Simulation summary

When an O atom (bonded to 1 In, 1 Ga and 2 Zn; 3.89 Å from the defect) at an O vacancy (charge +2; the missing O was bonded to 2 Ga and 1 Zn; nearest metals Ga at 2.1 Å, Zn at 2.2 Å, Ga at 2.6 Å, Zn at 3.0 Å and In at 3.2 Å) in amorphous InGaZnO4 is calculated with r²SCAN (remark: such values missed their lab check; a learned potential made the glass), the ¹⁷O QCC (C_Q) is 0.81 MHz and the electric field gradient asymmetry parameter is 0.22.